Calculated properties

| Crystal | Method | Upper limit of the phonon spectrum [cm-1] | Highest zone-centre LO frequency [cm-1] | Average phonon wavenumber [cm-1] | Debye temperature from the mean phonon frequency [K] | Width of the widest forbidden frequency range between phonon bands [cm-1] | Vibrational zero-point energy [meV per atom] |
|---|---|---|---|---|---|---|---|
| 1:2 ordered perovskite Ba3MgNb2O9 | r2SCAN meta-GGA | 798 | 790 | 311 | 596 | 53 | 57.8 |